Calculations on the gas-phase reaction [ZnHI]2 → 2 ZnHI with a collision-limit estimate on CCSD(T)//PBE0-D3(BJ) (remark: not checked against measurements) yield a log10 of an upper bound on the high-pressure rate constant in s⁻¹ at 200 °C of 9.2, a log10 of an upper bound on the high-pressure rate constant in s⁻¹ at 300 °C of 10.5 and a log10 of an upper bound on the high-pressure rate constant in s⁻¹ at 400 °C of 11.4.

Calculations on an ordered monolayer of the carboxylic acid C11H5F17O2 (R-COOH → RCOO* + ½ H2, R = 1H,1H,2H,2H-perfluorodecyl) on pristine W(110) with rev-vdW-DF2 (remark: not checked against measurements; a small difference, which magnifies errors) yield a reaction energy ΔEr per molecule inserted into the monolayer (from 2.36 to 2.83 molecules/nm², negative if downhill) of -2.6 eV.

Calculations on gaseous SiHCl⁺ (doublet, cation of: chlorosilylene) with ωB97X-D3(BJ) yield a harmonic frequency ω_1 (of 3 modes, lowest first) of 645 cm⁻¹, a harmonic frequency ω_2 (of 3 modes, lowest first) of 697 cm⁻¹ and a harmonic frequency ω_3 (of 3 modes, lowest first) of 2110 cm⁻¹.

Calculations on the reaction toluidine → C7H8N* + H* (by N-H scission, opening one of the surface's Si-N bonds; toluidine = p-toluidine) on amorphous Si3N4 with 4.3 NH2 and 4.3 NH per nm² (1.16 nm² cell) with r2SCAN+rVV10 (remark: one patch of a glass that a learned potential made; the slab has a lower form) yield a Bader charge on the reacting Si atom in the transition state of 3.12 e and a Bader charge on the reacting H atom in the transition state of 0.46 e.

Calculations on Ta3S2 in Aem2 (r2SCAN structure, axes c < a < b) with r2SCAN + Boltzmann transport with a constant relaxation time (remark: this method missed its lab check on Hall coefficients for a constant mean free path; its Fermi surface is small, so slight doping could change this greatly; so anisotropic that a polycrystal's value can lie far from the mean) yield an ordinary Hall effect (OHE) coefficient in a weak a-axis magnetic field at 295 K (negative for electrons) of 181 ×10⁻¹⁰ m³/C, an initial slope dρ_H/dB of the ordinary Hall resistivity for B ∥ b at 295 K (negative if electron-like) of -55.4 ×10⁻¹⁰ m³/C, a 295 K low-field ordinary Hall coefficient (B along c, electrons negative, holes positive) of -115 ×10⁻¹⁰ m³/C and a direction-averaged initial slope dρ_H/dB of the ordinary Hall resistivity at 295 K (negative if electron-like) of 3.62 ×10⁻¹⁰ m³/C.

Calculations on the surface step Si2H6* + Cl* ⟶ SiH3SiH2* + HCl* on tetragonal MoSi2(112) terminated by Si with harmonic transition-state theory on RPBE//rev-vdW-DF2 yield a 200 °C forward rate constant per site at unit coverages, log10(k/s⁻¹) of -4.3, a 300 °C forward rate constant per site at unit coverages, log10(k/s⁻¹) of -1.5, a 400 °C forward rate constant per site at unit coverages, log10(k/s⁻¹) of 0.6 and a log10 kb (s⁻¹ per site, unit coverages) at 300 °C of 3.0.

With PBEsol, we obtain for Ga0.75Sc0.25N (wurtzite), La content 16.7% of cation sites (stress-free, one quasi-random Ga28Sc12La8N48 cell, uniform polarization reversal through the layered hexagonal structure) (remark: not checked against measurements) a ferroelectric switching barrier of 189.7 meV per formula unit, an E_reversed − E_initial (dopants fixed in place) of -8.4 meV per formula unit and a ferroelectric polarization Ps along c, half of the total reversal 2P_s of 104.4 μC cm⁻².

With r2SCAN, we obtain for a Ga atom (bonded to 4 O; 2.35 Å from the defect) at interstitial H (charge +1; as a hydroxyl; nearest metals Ga at 2.3 Å, Ga at 2.3 Å, Zn at 2.7 Å, In at 2.8 Å and Zn at 3.0 Å) in amorphous indium gallium zinc oxide with an atomic ratio of In:Ga:Zn = 2:1:2 (remark: such values missed their lab check; a learned potential made the glass; the sign means little, as η is near 1) a ⁷¹Ga quadrupolar coupling constant C_Q of -14.8 MHz and a quadrupolar asymmetry parameter ηQ of 0.94.

Calculations on the gas-phase dissociative ionization e⁻ + Sn(OH)(OiPr) → Sn(OiPr) + OH⁺ + 2 e⁻ with B2GP-PLYP-D3(BJ)//ωB97X-D3(BJ) (remark: not checked against measurements) yield an Eth (thermochemical, 0 K) of 17.01 eV.

Calculations on Ni(cyclo[CCHCHCHCH])Cp adsorbed on Si-terminated NiSi2(111) with rev-vdW-DF2 yield a nearest surface Si distance from adsorbate Ni of 2.32 Å, a shortest adsorbate-surface Ni-Ni bond length of 2.51 Å, a nearest surface Si distance from adsorbate C of 1.87 Å, a longest Ni-C bond length in the adsorbate of 2.25 Å and a longest intra-adsorbate C-C bond length of 1.51 Å.

Calculations on gaseous TaOI2⁻ (triplet, anion of: diiodooxotantalum) with ωB97X-D3(BJ) (remark: a ground state's spin is unsure) yield a q_Hirshfeld(Ta) of 0.19 e, a q_Hirshfeld(O) of -0.48 e, a net charge on each I atom from Hirshfeld population analysis of -0.36 e, a Ta Hirshfeld spin population of 1.82, an O Hirshfeld spin population of -0.02 and a Hirshfeld spin population on each I atom of 0.10.

With LAK + Boltzmann transport with a constant mean free path, we obtain for Ni2LaGe2 in I4/mmm (r2SCAN structure) (remark: the same calculation in r2SCAN missed its lab check) an ordinary Hall effect (OHE) coefficient in a weak a-axis magnetic field at 295 K (negative for electrons) of 2.23 ×10⁻¹⁰ m³/C, a 295 K low-field ordinary Hall coefficient (B along c, electrons negative, holes positive) of -0.217 ×10⁻¹⁰ m³/C and a direction-averaged initial slope dρ_H/dB of the ordinary Hall resistivity at 295 K (negative if electron-like) of 1.41 ×10⁻¹⁰ m³/C.

Calculations on one He atom on free-standing monolayer h-BN with a four-atom hole (one N and its three neighbours) whose 6 rim atoms each carry one H with r2SCAN+rVV10 yield a ΔZPVE at the translocation transition state (free gas as reference) of 0.044 eV.

With ωB97M-V//r2SCAN+rVV10 with a CCSD(T) cluster correction, we obtain for the reaction O-H* + InMe3 → O-InMe2* + CH4 (InMe3 = trimethylindium) on amorphous SiO2 with 4.1 OH per nm² (1.45 nm² cell) (remark: not checked against measurements; one patch of a glass that a learned potential made; the slab has a lower form) a reaction energy to the adsorbed products, relative to the separated reactants of -2.02 eV, a reaction energy between isolated reactants and isolated products of -1.87 eV and a ΔE_des (gaseous product) of 0.15 eV.

With r2SCAN+rVV10//rev-vdW-DF2, we obtain for the surface reaction CCHCHC(ads) → CHCHC(ads) + C(ads) on oxygen-covered Ir(111) (3.9 O atoms/nm²) (1.03 nm² cell) (remark: the same calculation in rev-vdW-DF2 missed its lab check on clean surfaces' barriers) an energy barrier for the surface reaction from the adsorbed initial state of 1.77 eV, an Ea of the reverse step, with the products adsorbed apart as the reference of 1.01 eV and a ΔEa,app (covered − clean), with gas-phase reference states of 0.51 eV.

Calculations on atomic O adsorbed on Si0.5Ge0.5(100), with OH on each dimer's Si and H on its Ge, on alternate sides of the row (coverage 0.82 per nm²) with HSE06-D3//r2SCAN+rVV10 (remark: not checked against measurements; one random arrangement of the alloy; a bond of the surface opens) yield an energy of adsorption, negative when adsorption is favorable of -6.49 eV and an adsorption energy using one-half the total energy of free O2 as the zero of -3.77 eV.

Calculations on YB2C2 in P4/mbm (r2SCAN structure) with PBEsol + Boltzmann transport with a constant relaxation time (remark: the same calculation in r2SCAN missed its lab check on Hall coefficients for a constant mean free path) yield an ordinary Hall effect (OHE) coefficient in a weak a-axis magnetic field at 295 K (negative for electrons) of -2.43 ×10⁻¹⁰ m³/C, a 295 K low-field ordinary Hall coefficient (B along c, electrons negative, holes positive) of -2.86 ×10⁻¹⁰ m³/C and a direction-averaged initial slope dρ_H/dB of the ordinary Hall resistivity at 295 K (negative if electron-like) of -2.57 ×10⁻¹⁰ m³/C.

With RPBE//r2SCAN+rVV10, we obtain for the reaction Si-H* + AlMe2(OiPr) → Si-AlMe(OiPr)* + CH4 (ligand exchange on a hydrogen-ended surface) on H/Si(111) at a coverage of one H on each first-layer Si (1.15 nm² cell) (remark: not checked against measurements) a ΔE‡ relative to the adsorbed reactants of 1.23 eV, a TS energy relative to isolated reactants of 1.62 eV, a reverse activation barrier Ea,r with respect to the adsorbed products of 1.68 eV and an overall energy barrier including desorption (largest rise from any state to a subsequent one) of 1.62 eV.

Calculations on zirconium at the Σ17 (530)[001] symmetric tilt boundary of bcc Mo (one solute atom per 0.87 nm²) with RPBE (remark: only its sign in r2SCAN was checked against measurements) yield a Rice-Wang strengthening energy per solute atom (positive = strengthening, negative = embrittling), solute left at its as-cleaved site of -0.14 eV.

With a collision-limit estimate on ωB97M(2)//PBE0-D3(BJ), we obtain for the gas-phase reaction WMeF5 → WF5 + Me (remark: not checked against measurements) a log10 of an upper bound on the high-pressure rate constant in s⁻¹ at 200 °C of -3.8, a log10 of an upper bound on the high-pressure rate constant in s⁻¹ at 300 °C of 0.0 and a log10 of an upper bound on the high-pressure rate constant in s⁻¹ at 400 °C of 2.7.

With HSE06, we obtain for self-trapped holes (a peroxide at charge +2) in amorphous In-Ga oxide (In:Ga = 1:5) (on atoms within a few Å of an O site at the top of the valence band, originally bonded to Ga at 1.82 Å, Ga at 2.07 Å, In at 2.08 Å, Fermi level at the conduction band minimum, against the perfect film) (remark: a learned potential made the glass; not checked against measurements, and a related check on crystals missed; one site in one model) a charged-state formation energy (q = +2) of 4.67 eV.

Calculations on the gas-phase insertion MoCl5 + SiF2 → Mo(SiClF2)Cl4 with PW6B95-D3(BJ)//ωB97X-D3(BJ) (remark: the same calculation in ωB97M-V missed its lab check on transition metals' reaction enthalpies) yield a heat of reaction ΔH at 298 K of -184.8 kJ mol⁻¹.

Calculations on the step Al(C2H5)(ad) + H(ad) → Al(ad) + C2H6(ad) on the Al termination of Al3Ti(110) with harmonic transition-state theory on r2SCAN+rVV10//rev-vdW-DF2 (remark: the same calculation in rev-vdW-DF2 missed its lab check on barriers) yield a 200 °C forward rate constant per site at unit coverages, log10(k/s⁻¹) of -5.7, a 300 °C forward rate constant per site at unit coverages, log10(k/s⁻¹) of -2.4, a 400 °C forward rate constant per site at unit coverages, log10(k/s⁻¹) of -0.1 and a log10 kb (s⁻¹ per site, unit coverages) at 300 °C of -2.7.

With r2SCAN + harmonic transition-state theory, we obtain for interstitial hydrogen (H_i) diffusion in tantalum hemicarbide in P-3m1 (no tunneling, in the fastest direction, within the (001) plane, under 1 bar of H2, as if the solution stayed dilute and no compound formed) (remark: not checked against measurements) a base-10 logarithm of the permeability in atoms per meter per second at 400 °C of 16.7 and a base-10 logarithm of the permeability in atoms per meter per second at 800 °C of 17.6.

Calculations on the reaction Ge2H6(g) → GeH3* + GeH3* (dissociative adsorption) at the two atoms of one dimer (bare Ge and bare Ge) on otherwise H-covered Ge(001) with a (2×1) reconstruction (2.56 nm² cell) with HSE06-D3(BJ)//r2SCAN+rVV10 with a ωB97M-V cluster correction (remark: not checked against measurements) yield a ΔE_ads before reaction (negative if bound) of -0.67 eV.

Calculations on GaN (wurtzite), Ge content 18.8% of cation sites, compensating cation vacancies 6.25% of cation sites (stress-free, one quasi-random Ga36Ge9N48 cell) with r2SCAN (remark: not checked against measurements) yield a thickness coupling coefficient kt² of 1.5 %.

Calculations on polar orthorhombic (Pca21) Hf0.5Zr0.5O2 with Ce on 3.12% of the cation sites (stress-free, one quasi-random Zr16Hf15CeO64 cell, uniform polarization reversal with oxygen crossing the cation planes, through Pbcm) with r2SCAN+rVV10 yield a mean displacement of the anion sublattice relative to the cation sublattice of 0.701 Å and an average effective charge carried by an anion during switching of -2.04 e.

With HSE06, we obtain for oxygen vacancy, amorphous InGaZnO4, 3 K/ps cooling (mean over 6 sites with 1 In + 1 Ga + 2 Zn around the O site, Fermi level at the conduction band minimum, against ½O2) (remark: a learned potential made the glass; not checked against measurements) a charged-state formation energy (q = +2) of 3.52 eV.

With HSE06, we obtain for a regular O atom near the interface of amorphous HfO2 on amorphous InGaZnO4 (4.0 Å into the amorphous InGaZnO4 from interface 1, total charge +1, reaction: O-H → H on another O, sought towards the channel's middle) (remark: one path at one site in one model; an end point may not be fully relaxed; may include a change elsewhere in the stack; not checked against measurements) a reverse barrier of 0.42 eV.

Calculations on polar orthorhombic (Pca21) HfO2 with In on 6.25% of the cation sites and compensating vacancies on 1.56% of the O sites ((111) film at +2% biaxial strain, one quasi-random Hf30In2O63 cell, single domain, axis 1 the long one and 3 along the polarization as counted from fluorite) with r2SCAN+rVV10 (remark: not checked against measurements) yield an e33 of -1.30 C/m2, an e31 of -2.28 C/m2, an e32 of -1.50 C/m2, an e15 of -0.34 C/m2 and an e24 of 0.56 C/m2.

With transition-state theory on PBEsol, we obtain for a single Mo adatom on Ru(0001) with Sb in a quarter of its top layer (remark: not checked against measurements; the added element's arrangement is assumed; the prefactor is assumed, and may be tenfold off) a rate constant kex(25 °C) per path for exchange with a surface atom of 4e-08 s⁻¹, a rate constant kex(100 °C) per path for exchange with a surface atom of 0.00040 s⁻¹, a rate constant kex(250 °C) per path for exchange with a surface atom of 14 s⁻¹ and a rate constant kex(400 °C) per path for exchange with a surface atom of 4900 s⁻¹.

Calculations on InGaZnO4 (R3m) with Hf on 25% of the In sites (3.1×10²¹ cm⁻³) (crystal with Ga and Zn in separate layers, periodic array of neutral dopants, at the undoped r2SCAN lattice, no spin-orbit coupling) with LAK on r2SCAN geometries (remark: not checked against measurements) yield an EF relative to the CB edge (undoped host, equal number of excess electrons, jellium countercharge) of 1.961 eV.